Calculated properties

We ran transition-state theory on r2SCAN+rVV10 on the etch step (*O)2SiF2 + HF(g) + iPrOH(g) → (*O)SiF3 + *OH + CH3(CH(CH3)(OH))(g) (HF breaking the Si-O back bond, with iPrOH as the proton's relay; once the site has reacted with 1 HF) on amorphous SiO2 surface with a coverage of 4.1 OH/nm² (site: Si, initial bonds: F 1.57 Å, F 1.58 Å, O 1.60 Å, O 1.61 Å, bond broken: 1.61 Å, cell area: 1.45 nm²) (remark: this method missed its lab check on barriers; one patch of a glass that a learned potential made; one site of one small amorphous model; the products lie above the transition state; the surface is metastable, as it has a lower form) and found that its common logarithm of the rate coefficient in s⁻¹ for crossing the barrier from the adsorbed state at 25 °C is 5.8, its common logarithm of the rate coefficient in s⁻¹ for crossing the barrier from the adsorbed state at 250 °C is 8.9 and its common logarithm of the rate coefficient in s⁻¹ for crossing the barrier from the adsorbed state at 600 °C is 10.6. When the removal of one surface atom as Mo(g) on molybdenum (110) surface, bare before adsorption, with 3.6 × 10¹⁴ N atoms/cm² adsorbed (A = 0.84 nm² per surface cell) is calculated with rev-vdW-DF2//r2SCAN+rVV10 (remark: not checked against measurements; an upper bound), the removal energy of the most easily removed site found, with surface species providing any ligands is 7.86 eV.